DFT-r2SCAN run on La6YMg5 (Cmmm, no. 65) finished: colour CIELAB (L*) = 81, colour CIELAB (a*) = 4, colour CIELAB (b*) = 2, colour CIELAB (C*) = 4
DFT-r2SCAN run on ScMo (P4/nmm, no. 129) finished: colour CIELAB (L*) = 78, colour CIELAB (a*) = 0.00, colour CIELAB (b*) = 3, colour CIELAB (C*) = 3
DFT-r2SCAN run on CaNiCuGa2 (I-4m2, no. 119) finished: colour CIELAB (L*) = 80, colour CIELAB (a*) = -5, colour CIELAB (b*) = 0.00, colour CIELAB (C*) = 5
DFT-r2SCAN run on Ba2Pd7 (R-3m, no. 166) finished: colour CIELAB (L*) = 77, colour CIELAB (a*) = -3, colour CIELAB (b*) = 2, colour CIELAB (C*) = 3
DFT-r2SCAN run on Ca2Rh2ZnSn3 (Cm, no. 8) finished: colour CIELAB (L*) = 74, colour CIELAB (a*) = 0.00, colour CIELAB (b*) = 3, colour CIELAB (C*) = 3
DFT-r2SCAN run on Sc2ZrNbN4 (P2/m) finished: colour CIELAB (L*) = 83, colour CIELAB (a*) = -1, colour CIELAB (b*) = 47, colour CIELAB (C*) = 47
DFT-r2SCAN run on Li4Au2CdAl (P-4m2) finished: colour CIELAB (L*) = 94, colour CIELAB (a*) = -1, colour CIELAB (b*) = 9, colour CIELAB (C*) = 10
DFT-r2SCAN run on RhSb (P6_3/mmc, no. 194) finished: colour CIELAB (L*) = 77, colour CIELAB (a*) = -1, colour CIELAB (b*) = 12, colour CIELAB (C*) = 12
DFT-r2SCAN run on Ba2Pd7ZnP3 (I-4m2, no. 119) finished: colour CIELAB (L*) = 74, colour CIELAB (a*) = 2, colour CIELAB (b*) = 1, colour CIELAB (C*) = 2
DFT-r2SCAN run on Ta2Ni5 (Ibam) finished: colour CIELAB (L*) = 82, colour CIELAB (a*) = -1, colour CIELAB (b*) = 1, colour CIELAB (C*) = 1
DFT-r2SCAN run on Pt5Cu2Au (Pbam, no. 55) finished: colour CIELAB (L*) = 87, colour CIELAB (a*) = -1, colour CIELAB (b*) = 3, colour CIELAB (C*) = 3
DFT-r2SCAN run on MnPd4In3 (P4/mmm) finished: colour CIELAB (L*) = 72, colour CIELAB (a*) = 5, colour CIELAB (b*) = -3, colour CIELAB (C*) = 6
DFT-r2SCAN run on ScHf3S6 (C2/m, no. 12) finished: colour CIELAB (L*) = 46, colour CIELAB (a*) = 15, colour CIELAB (b*) = -10, colour CIELAB (C*) = 18
DFT-r2SCAN run on SrRh2Zn2 (I4/mmm, no. 139) finished: colour CIELAB (L*) = 79, colour CIELAB (a*) = 3, colour CIELAB (b*) = 9, colour CIELAB (C*) = 10
DFT-r2SCAN run on Cu3Sn4O12 (Im-3) finished: colour CIELAB (L*) = 54, colour CIELAB (a*) = 2, colour CIELAB (b*) = 5, colour CIELAB (C*) = 6
DFT-r2SCAN run on DyIr3B2 (P6/mmm) finished: colour CIELAB (L*) = 80, colour CIELAB (a*) = -3, colour CIELAB (b*) = 9, colour CIELAB (C*) = 10